Simulation summary

AlAs2Ga(100) (Imm2, no. 44), 9.3 Å thick film by mBEEF → electron affinity (EA) 4.92 eV
HfZrTi2As2 (I4mm), (100) surface, 7.5 Å film by HISS → density of states within about 0.2 eV of the Fermi energy 0.644 states/eV per atom
Be2CuGaSe4 (I-42m, no. 121) by r2SCAN → computed E_g 1.99 eV
Au2EuGe2SrZn4 (Amm2, no. 38) by rev-vdW-DF2+U → density of states within about 0.4 eV of the Fermi energy 0.325 states/eV per atom, spin polarisation near the Fermi level 1.88 %, largest local magnetic moment (spin contribution) 6.723 μ_B
Mo3S10Ta2 (Cm, no. 8), freestanding sheet, 2-layer stack by r2SCAN+D3(BJ) → cleavage energy 0.51 J/m2
Fe7GaN2 (Fm-3m), neutral N vacancy, 40-atom cell by r2SCAN → density of states within about 0.4 eV of the Fermi energy 0.686 states/eV per atom, spin polarisation near the Fermi level -64.22 %, largest local magnetic moment (spin contribution) 3.108 μ_B
CaMnSb2(100) (P4/nmm, no. 129), 6.4 Å thick film by PBEsol+SOC (remark: not the ground state) → net spin moment 0.57 Bohr magnetons per atom
AgAuO4Pd2 (P2/m, no. 10), neutral oxygen vacancy defect (Vac_{O}) (4-fold site), supercell size: 24 atoms by PBEsol → density of states within about 0.4 eV of the Fermi energy 0.385 states/eV per atom
Ba2Zr3O8 (C2/m), (110) surface, 17.2 Å film by r2SCAN → computed E_g 4.19 eV
CoSn4 (Ccce, no. 68) by N12 (remark: doubtful) → density of states within about 0.4 eV of the Fermi energy 0.452 states/eV per atom
Cd4HgS6Zn (P3m1, no. 156), neutral cadmium self-interstitial (Cd_{i}), supercell size: 36 atoms, reference: pure elements by r2SCAN+D3(BJ)-ATM → defect formation energy 1.30 eV
BiIn6Sb2Se3 (C2/m, no. 12) by r2SCAN → density of states within about 0.4 eV of the Fermi energy 0.311 states/eV per atom, arithmetic mean of the Voigt and Reuss shear moduli 29.00 GPa, Hill-averaged Young's modulus 74.21 GPa, Γ-point frequency of the computational cell's topmost phonon branch 162.2 cm^-1, Poisson's ratio from the Hill-averaged bulk and shear moduli 0.280, longitudinal wave velocity of the polycrystalline aggregate 3.662 km/s
AlGa3N3P (R3m, no. 160), carbon at the nitrogen position (C_{N}), substituted fraction x = 1/12 by r2SCAN+D4 → energy of substitution 3.06 eV
MgLa2 (Cmcm), (001) surface, 11.4 Å film by HSE06 (remark: doubtful: the cells may differ in a second way, such as a distortion that only some of them made, so their differences needn't come from the stated change) → density of states within about 0.2 eV of the Fermi energy 0.867 states/eV per atom
Sb2Sr2Zn (Cmc21, no. 36) by HSE06 → computed widest gap in the density of states around E_F 1.023 eV, computed E_LUMO − E_HOMO 1.023 eV
MgIn4Ga4 (I4/mmm), neutral He interstitial, 27-atom cell, from the pure elements by r2SCAN+SOC (remark: doubtful: it includes the strain energy of another functional's geometry) → defect formation energy 2.43 eV
HO2RbS (C2/m, no. 12), fluorine at the oxygen position (F_{O}) (site 2 of 3), substituted fraction x = 1/16 by SevenNet-0+D3(BJ) (machine-learned potential) → energy of substitution 0.02 eV
GaNi2Pt (I-4m2, no. 119) by optB88-vdW (remark: doubtful: it includes the strain energy of another functional's geometry) → formation energy from the elements -0.30 eV/atom
AgBiSr(110) (F-43m, no. 216), 5.0 Å thick film by PET-MAD-S 1.6 (machine-learned potential) (remark: doubtful: this method may have relaxed the cell to another structure than the given one) → surface energy γ 0.62 J/m2
La2MgRh4Si3 (P-4m2, no. 115), neutral lanthanum self-interstitial (La_{i}), supercell size: 30 atoms, reference: pure elements by r2SCAN → defect formation energy 3.72 eV
Pd3Pt(100) (I4/mmm, no. 139), 7.8 Å thick film by r2SCAN → work function Φ 5.25 eV
Al4CN3Zr8 (P-3m1, no. 164), fluorine at the nitrogen position (F_{N}) (site 2 of 2), substituted fraction x = 1/9 by HSE06 → density of states within about 0.4 eV of the Fermi energy 0.328 states/eV per atom
Ta4InC2P (P-6m2), neutral Ta vacancy (site 2 of 2), 32-atom cell, from the pure elements by r2SCAN → defect formation energy 2.25 eV
AuMg2Pt5 (Pbam, no. 55) by r2SCAN → density of states within about 0.4 eV of the Fermi energy 0.713 states/eV per atom
AuCu14Zn (Amm2), neutral Cu vacancy (site 1 of 7), 48-atom cell by r2SCAN → average outward relaxation of the first-neighbor shell around the defect -0.023 Å, displacement d_max of the most displaced host atom 0.042 Å
Se6Sn2Zr (P-3m1, no. 164), neutral zirconium vacancy defect (Vac_{Zr}), supercell size: 36 atoms by r2SCAN+D3(BJ) → average outward relaxation of the first-neighbor shell around the defect -0.120 Å, displacement d_max of the most displaced host atom 0.827 Å
BaGa2Pt2Sr(11-20) (P-3m1, no. 164), 4.4 Å thick film by HSE06 (remark: doubtful: it includes the strain energy of another functional's geometry) → surface energy γ 0.66 J/m2
Al3Cu3Pt4 (P1, no. 1), neutral platinum vacancy defect (Vac_{Pt}) (next to 3 Al, 5 Cu and 3 Pt), supercell size: 30 atoms, reference: pure elements by HSE06 (remark: doubtful: it includes the strain energy of another functional's geometry) → defect formation energy 1.72 eV
CsIn3 (F222, no. 22), gallium at the indium position (Ga_{In}) (6-fold site), substituted fraction x = 1/18 by PBEsol → density of states within about 0.4 eV of the Fermi energy 0.226 states/eV per atom
Hg5MgSeTe5 (P1, no. 1) by r2SCAN → a-axis length 4.596 Å, lattice parameter b 9.175 Å, cell length c 10.23 Å
GaHf4N2Zn (P-6m2, no. 187), mercury at the zinc position (Hg_{Zn}), substituted fraction x = 1/4 by optB88-vdW (remark: doubtful: it includes the strain energy of another functional's geometry) → energy of substitution 0.05 eV
potassium hexachlorocadmate (R-3c, no. 167), neutral cadmium-on-potassium antisite (Cd_{K}) (8-fold site), supercell size: 44 atoms, reference: pure elements by r2SCAN → defect formation energy 3.83 eV